compound; space group; case; theory; result
VAgGa; P4/nmm; Mo substituting for V, 1 in 8; GGA-PBEsol; electronic DOS in a window of about ±0.4 eV centered on the Fermi energy 0.477 states/eV per atom
ordered Hf0.5Ti0.5SSe; C2/m; -; PBE0+SOC; "calculated largest eigenvalue gap in the neighborhood of the Fermi level 1.114 eV; calculated energy of the lowest unoccupied state relative to the highest occupied state 1.114 eV"